At the r2SCAN level, Y4Pt3Zn (Pmm2) shows a mean net atomic charge of Y from Bader analysis of 1.69 e, a mean net atomic charge of Pt from Bader analysis of -1.91 e and a mean net atomic charge of Zn from Bader analysis of -1.03 e.
At the r2SCAN level, CaRuGa4 (Pmma, #51) shows an occupation n_4d per Ru atom of 7.6, a mean energy of the filled ruthenium 4d states measured from the Fermi level of -2.33 eV, an occupation n_4s per Ga atom of 1.1, a mean energy of the filled gallium 4s states measured from the Fermi level of -6.22 eV, an occupation n_4p per Ga atom of 2.1 and a mean energy of the filled gallium 4p states measured from the Fermi level of -3.17 eV.
According to r2SCAN+rVV10, ordered AgI0.75Br0.25 (I-42m, #121) has an electron DOS mass mde of 0.21 mₑ, a conduction-band effective DOS at 300 K of 2.4e+18 cm⁻³, an energy of the next conduction band above the lowest one of 2.26 eV, a mh* of 0.92 mₑ, a hole density-of-states effective mass of 2.3 mₑ and an effective density of states in the valence band at 300 K of 8.7e+19 cm⁻³.
According to r2SCAN, TiV5Pd2 (P-4m2, #115) has a V/N of 14 Å³ per atom.
At the r2SCAN+U level, Rb3CoO3 (P63/m, #176) shows an effective density of states in the valence band at 300 K of 2e+21 cm⁻³, an energy separation to the next valence band of the same spin of 0.00 eV and a ΔE to VB top of opposite spin of 0.64 eV.
According to r2SCAN+rVV10 shifted to the HSE06 gap, C23H13Cl2NO (P-1, #2) has a long-wavelength refractive index of 2.15, an electronic contribution to the dielectric constant of 4.64, a n at 589 nm of 2.85, a long-wavelength birefringence of 1.034, a Δn(589 nm) of 2.406 and an E_onset (direct absorption, α = 1/μm) of 2.25 eV.
According to r2SCAN+rVV10, BaSrAu2As2 (P-3m1) has a shear modulus G of 37.8 GPa, a Young's modulus E of 94.7 GPa, a Poisson's ratio of 0.25, a crystallographic density Dx of 8.30 g/cm3, a B of 60.4 GPa and an AU of 0.38.
At the r2SCAN level, SrCeCuS4 (P21/m, #11) shows a μ_0M_s of 0.013 T and a spin polarization ratio at the Fermi level of 0.0 %.
At the r2SCAN level, La2NbO5 (I4/m, #87) shows a mean net atomic charge of La from Bader analysis of 2.20 e, a mean net atomic charge of Nb from Bader analysis of 2.16 e and a mean net atomic charge of O from Bader analysis of -1.31 e.
According to r2SCAN+rVV10, Sr2GaBr (P21/m, #11) has a real dielectric function ε1(633 nm) of 2.9 and an ε2 at 633 nm of 12.
According to HSE06, C16H32In2N4 (P-1) has a calculated bandgap energy of 5.1 eV.
At the r2SCAN level, TiNb3Ga2 (Cmmm, #65) shows a mean Bader atomic volume of titanium of 11.3 Å3, a mean Bader atomic volume of niobium of 17.5 Å3 and a mean Bader atomic volume of gallium of 18.1 Å3.
At the r2SCAN level, Ta2Pd9Ag (P4/mmm) shows a Ta-site Vzz of -1.12 ×10²¹ V/m², an asymmetry parameter of the electric field gradient at Ta of 0.00, an abs(CQ) for Ta of 86.1 MHz, a highest zero-field quadrupole resonance frequency of the Ta nuclei of 18.4 MHz, an Ag-site Vzz of 2.17 ×10²¹ V/m² and an asymmetry parameter of the electric field gradient at Ag of 0.00.
According to r2SCAN+U+rVV10, Na2Ni(C5O5)2·6H2O (P-1) has an effective density of states in the valence band at 300 K of 9e+19 cm⁻³, an energy separation to the next valence band of the same spin of 0.29 eV and a ΔE to VB top of opposite spin of 0.04 eV.
According to r2SCAN, Y2Ni3Ge (P63/mmc, #194) has an ε2^inter(0.5 eV) of 52, an ε2^inter(0.75 eV) of 42, an ε2^inter(1 eV) of 33, an ε2^inter(1.25 eV) of 33, an ε2^inter(1.5 eV) of 28 and an ε2^inter(2 eV) of 23.
At the r2SCAN level, Pt5CdP (P4/mmm, #123) shows a V/N of 16 Å³ per atom.